Computed values

Sr2TiRuO6 (I4/m), F substituting for O (6-fold site), 16.7% F
functional: DFT-PBE
net μ_spin per cell: 0.966 μB
maximum site-projected spin moment: 0.825 μB

InAl4Sb5 (P1), neutral Sb vacancy (site 3 of 5), 30-atom cell
functional: hybrid DFT (HSE06)
remark: doubtful
net μ_spin per cell: 0.500 μB
maximum site-projected spin moment: 0.063 μB

CsVBr3 (P63/mmc), neutral Cs vacancy, 30-atom cell
functional: DFT (r2SCAN)
remark: not the ground state
net μ_spin per cell: 17 μB
maximum site-projected spin moment: 2.442 μB

Al2GaInN4 (P-42m), carbon substitutional on nitrogen (C_N), site fraction 1/16
functional: r²SCAN+D4
net μ_spin per cell: 1 μB
maximum site-projected spin moment: 0.350 μB

SnSSe (P-3m1), tantalum substitutional on tin (Ta_Sn), with 12.5% tantalum
functional: vdW-DF-cx
remark: doubtful
net μ_spin per cell: 0.002 μB
maximum site-projected spin moment: 0.002 μB

c-boron nitride, zinc replacing boron, 12.5% Zn
functional: revPBE+D3(BJ)
remark: doubtful
net μ_spin per cell: 0.499 μB
maximum site-projected spin moment: 0.114 μB

InAlN2 (P3m1), Si substituting for N (next to 3 Al and 1 In), under +1.6% of biaxial strain in the (0001) plane (on the ordered crystal's own axes), 5.56% Si
functional: DFT-PBEsol
net μ_spin per cell: 1 μB
maximum site-projected spin moment: 0.177 μB

ordered In0.5Ga0.5O, cadmium substitutional on indium (Cd_In) in a sheet, with 25% cadmium
functional: PBEsol+D3(BJ)
remark: doubtful
net μ_spin per cell: 0.125 μB
maximum site-projected spin moment: 0.029 μB

Pb4Zn2SeTe5 (Pm), P substituting for Te (site 4 of 5), 10% P
functional: DFT (LDA)
remark: doubtful
net μ_spin per cell: 0.000 μB
maximum site-projected spin moment: 0.000 μB

cubic antiperovskite Na3OCl, selenium substitutional on chlorine (Se_Cl), site fraction 1/8
functional: DFT (r2SCAN)
net μ_spin per cell: 0.999 μB
maximum site-projected spin moment: 0.135 μB

ordered In1.5Ga0.5O3 (R3), zinc substitutional on indium (Zn_In) (site 3 of 3), site fraction 1/12
functional: DFT (LDA)
net μ_spin per cell: 0.983 μB
maximum site-projected spin moment: 0.111 μB

Zn2MgO3 (P31m), silver substitutional on magnesium (Ag_Mg), site fraction 1/6
functional: DFT-PBE
net μ_spin per cell: 1 μB
maximum site-projected spin moment: 0.265 μB

GaInAsSb (P3m1), neutral gallium vacancy defect (Vac_Ga) (next to 4 As), periodic cell with 32 atoms
functional: SCAN
remark: doubtful: the moment doesn't fit the electron count, so bands are partly filled on this k-mesh
net μ_spin per cell: 0.778 μB
maximum site-projected spin moment: 0.185 μB

Mg3NF3 (Pm-3m), neutral fluorine vacancy defect (Vac_F), periodic cell with 28 atoms
functional: HSE06@PBE
net μ_spin per cell: 1 μB
maximum site-projected spin moment: 0.020 μB

TiSnS4 (P-3m1), arsenic substitutional on sulfur (As_S) (next to 3 Ti), with 6.25% arsenic
functional: MS2
remark: doubtful: the moment doesn't fit the electron count, so bands are partly filled on this k-mesh
net μ_spin per cell: 0.555 μB
maximum site-projected spin moment: 0.112 μB

FeKSe2 (C2), neutral iron vacancy defect (Vac_Fe), periodic cell with 32 atoms
functional: DFT-PBEsol
net μ_spin per cell: 2 μB
maximum site-projected spin moment: 2.624 μB